Calculated properties

H-transfer step from adsorbed CH2C to the Ni(111) surface, CH2C* → CHC* + H*; rev-vdW-DF2 (remark: not checked against measurements); reaction energy (each species adsorbed separately): -0.03 eV
polarite (Pd2PbBi), structure optimized with r2SCAN, axes chosen so that c > a > b; LAK; ballistic conductance per area (across the (111) plane): 0.373 ×10¹⁵ S/m²
L12 Al3Sc Σ5 (310)[001] symmetric tilt boundary with Sc replacing Al, solute concentration per unit boundary area: 0.95 nm⁻²; PBEsol (remark: not checked against measurements); segregation energy from the same sort of site in bulk Al3Sc (negative if bound) (most stable site): -1.27 eV
amorphous In-Ga-Zn oxide (In:Ga:Zn = 4:1:1), H atom (neighbours Ga at 1.79 Å (which has 4 O), Zn at 2.21 Å (4 O), In at 2.28 Å (5 O); nearest O at 2.48 and 2.54 Å) at an O vacancy holding one H (charge +1; as H on metal; the missing O was bonded to 2 In, 1 Ga and 1 Zn; nearest metals Ga at 2.0 Å, Zn at 2.2 Å, In at 2.4 Å, In at 2.6 Å and In at 2.8 Å); r2SCAN (remark: such values missed their lab check, which had only other elements; a learned potential made the glass); quadrupole coupling C_Q of ²H: 0.026 MHz; field-gradient asymmetry η: 0.34
Si(CH3)(OC(CH3)(CHC(CH3)(O))) adsorbate on the (111) surface of copper; rev-vdW-DF2; net Bader charge on the adsorbate: 0.06 e; work function change on adsorption (one adsorbate per 0.9 nm²): -1.11 eV; highest harmonic wavenumber of the adsorbate: 3070 cm-1
Ru at a Σ = 11 (332)[1-10] symmetric tilt GB in body-centred cubic Mo, substitutional at a Mo site 1.9 Å from the GB plane, one solute per 0.93 nm²; r2SCAN (remark: this method missed its lab check); segregation energy from a substitutional site in bulk Mo (negative if bound): -1.00 eV
aqueous cleavage of the B-O bond of [B(OH)3-OSiH3]⁻ (a cluster model of borosilicate glass) by water, 3 further explicit waters, in pure water, dissociative path; LC-ωPBE-D3(BJ)/SMD//B3LYP-D4 (remark: this method missed its lab check); Gibbs energy barrier at 25 °C (largest rise from the reactants or any minimum reached first): 46.1 kJ/mol; log10 of the Eyring rate per bond in s⁻¹ (25 °C, in pure water): 4.7
CH3CH(CH)NC(CH3)O* + O* -> CH3CH(C)NC(CH3)O* + OH* on Co (0001); rev-vdW-DF2 (remark: not checked against measurements); reaction energy (each species adsorbed separately): 0.18 eV
4H-SiC (No. 186), Mn substituting for C, 4H, C k site, charge state +2, 3 unpaired electrons, off-site Mn (interstitial–vacancy-like), free-carrier scattering neglected, directionally averaged; HSE06 (partly with r²SCAN force constants) + T-matrix and Boltzmann transport (remark: the same calculation in r2SCAN missed its lab check on dopants that give free carriers; the defect's scattering is probably a little low; leaves out scattering by the defect's spin or reorientation; from a small supercell, whose images affect the defect strongly); threshold defect concentration (lowering the lattice thermal conductivity at 300 K by 10%): 1.5e+18 cm⁻³; threshold defect concentration (lowering the lattice thermal conductivity at 300 K by 50%): 2.8e+19 cm⁻³
gaseous Cu(OH)(Me-amd), name: (N,N'-dimethylacetamidinato)(hydroxo)copper; B2GP-PLYP-D3(BJ)//ωB97X-D3(BJ) (remark: not checked against measurements); vertical ionization energy: 7.84 eV; anion vertical detachment energy (the anion is rearranged): 3.07 eV
the gas-phase dissociation GeF2 → GeF + F; PBE0-D3(BJ)//ωB97X-D3(BJ) (remark: not checked against measurements); bond dissociation energy at 0 K: 5.50 eV
freestanding HfO2 membrane with (100) faces and 6 cation layers, derived from the centrosymmetric Pbcn polymorph, indexed with a = 4.9 Å, b = 5.7 Å, c = 5.2 Å, clean slab biaxially strained by +1.5%; one-shot HSE06 on r²SCAN+rVV10 orbitals and geometries (remark: not checked against measurements; the k-mesh can miss a band edge); electron affinity (from the bulk band edge, mean of both faces): 2.50 eV
CH2C(C)CHO* + O* -> CH2C(C)CO* + OH* on Ru (10-15); rev-vdW-DF2 (remark: this method missed its lab check); activation barrier from the separately adsorbed reactants: 1.75 eV
atomic Cl adsorbed on Si-terminated C54-TiSi2(111); r²SCAN+rVV10//rev-vdW-DF2 (remark: the same calculation in rev-vdW-DF2 missed its lab check); adsorption energy (negative if bound): -3.32 eV; formation energy (against HCl(g) and H2(g)): -1.05 eV
the gas-phase reaction GeCpCl3 → GeCl3 + Cp; CCSD(T)//PBE0-D3(BJ) (remark: not checked against measurements); bond dissociation enthalpy at 298 K: 268.4 kJ/mol
electron-attachment-induced fragmentation of vapor-phase MoO2FCl into MoO2Cl⁻ and neutral F; B2GP-PLYP-D3(BJ)//ωB97X-D3(BJ) (remark: not checked against measurements; a ground state's spin is unsure); thermochemical threshold energy at 0 K: 3.36 eV
free-standing (110) film of 3 cation layers cut from zinc blende (F-43m) AlN, 4.4 x 4.4 x 4.4 Å reference cell for hkl, uncovered surfaces; r²SCAN+rVV10 (remark: not checked against measurements); mean cation Bader charge in cation layer 1 (counted from the surface, mean of both faces): 2.34 e; mean cation Bader charge in cation layer 2 (counted from the surface, mean of both faces): 2.41 e
solution-phase oxidation by HO2⁻ of the Si–Sn linkage in SiH3–SnH3 (a cluster mimicking SiGeSn, with water as solvent), stepwise oxidation mechanism, 3 additional explicit waters, etchant concentration 1 mol/L; r²SCAN-D4/SMD//B3LYP-D4 (remark: this method missed its lab check; the change with temperature is unreliable); log10 of the Eyring rate per bond in s⁻¹ (80 °C, 1 mol/L of etchant): 7.0
amorphous InGaZnO4 (cooled at 3 K/ps), Ga atom (bonded to 4 O; 2.81 Å from the defect) at interstitial H (charge -1; as a hydroxyl; nearest metals In at 2.5 Å, Zn at 2.6 Å, In at 2.6 Å, Ga at 2.8 Å and Zn at 2.8 Å); HSE06 on r²SCAN geometries (remark: such values missed their lab check; a learned potential made the glass; it may ionize in a larger cell; metals trap two of the electrons, and in HSE06 such forms are almost never as stable as charge +1); quadrupole coupling C_Q of ⁷¹Ga: 23.1 MHz
hexagonal RhB, (10-11)-oriented single crystal, current direction [-12-10], completely diffuse boundary scattering at the surfaces; r²SCAN + a Boltzmann size-effect model (remark: not checked against measurements; its bulk resistivity comes from a calculation that missed its lab check); thin-film resistivity at 295 K (5 nm thick): 28.3 μΩ cm; thin-film resistivity at 295 K (10 nm thick): 19.2 μΩ cm; thin-film resistivity at 295 K (20 nm thick): 14.1 μΩ cm
an isolated pair of neutral Cr and Se atoms, lowest electronic state found, head-on collision, by centre-of-mass energy; scalar-relativistic PBE0 (remark: not checked against measurements); distance of closest approach (at 1000 eV): 0.547 Å; distance of closest approach (at 3000 eV): 0.3841 Å
gas-phase ion-pair formation e⁻ + Si(O)MeF → Si(O)Me⁺ + F⁻ + e⁻; r²SCAN-D4//ωB97X-D3(BJ) (remark: not checked against measurements); thermochemical threshold energy at 0 K: 11.27 eV
interstitial Cr inside the layer in free-standing monolayer 2H-MoS2; r²SCAN+rVV10 + SOC (remark: the same atoms are lower as another defect; such values missed their lab check); transition level above valence band (+1/0): 0.23 eV; transition level below conduction band (+1/0): 1.50 eV; transition level relative to the vacuum level (+1/0): -5.89 eV; transition level above valence band (0/-1): 1.61 eV; transition level below conduction band (0/-1): 0.12 eV; transition level relative to the vacuum level (0/-1): -4.51 eV
gaseous ZnH(NH2), name: amidohydridozinc; ωB97M-V without VV10//ωB97X-D3(BJ); dipole moment: 0.72 D